crystal & space group & theory & atomic volume [A^3/atom] \\
\hline
CaSnP2O8 & C2/m & r²SCAN+D3(BJ)-ATM & 12 \\
Cd2Zn2SSe3 & P3m1 & hybrid DFT (HSE06) & 25 \\